Q: What does DD-PBE0 on HSE06 geometries give for Co at the Si position in 3C-silicon carbide [F-43m] (3C polytype, charge -2, spin 3/2, about Td symmetry, nucleus: C with 4 Si at 1.87 to 1.90 Å, 4.77 Å from the atom with the most spin, mean of 12 alike)?
A: The isotropic HFCC for ¹³C is 3.67 MHz, the dipolar ¹³C hyperfine coupling constant T (A∥ = a<sub>iso</sub> + 2T) is 0.41 MHz and the net spin within the atom's Voronoi cell is 0.009 electrons.

Q: What does PBEsol on HSE06 geometries give for a native C interstitial paired with substitutional Al in cubic carbon [Fd-3m] (charge -2, spin 1/2, about Cs symmetry, nucleus: C with 3 C at 1.40 to 1.43 Å and 1 Al at 1.80 Å, 1.4 Å from the atom with the most spin)?
A: The isotropic HFCC for ¹³C is -19.4 MHz, the dipolar ¹³C hyperfine coupling constant T (A∥ = a<sub>iso</sub> + 2T) is -1.70 MHz and the net spin within the atom's Voronoi cell is 0.006 electrons.